Simulation summary

At the HSE06 level, a (100) thin film of Fe2CoPdNi2 intermetallic (thickness: approx. 11 Å, indexing: ordered cell) shows a N(E) within ~0.2 eV of E_F of 0.316 states/eV per atom, a spin polarization P close to the Fermi level of -30.14 % and a maximum site-projected spin moment of 3.388 Bohr magnetons.
At the HISS level, the (100) face of LiBaBi intermetallic [No. 129] (d_slab = 7.5 Å) shows an ionization potential of 3.35 eV.